First-principles data

[r2SCAN+U] TiV9O10 [C2/c, no. 15]: atomic volume = 10.2 Å3/atom
[r2SCAN] ordered Cu2Te0.5Se2.5 [Pmmn, no. 59]: formation energy per atom = -0.07 eV/atom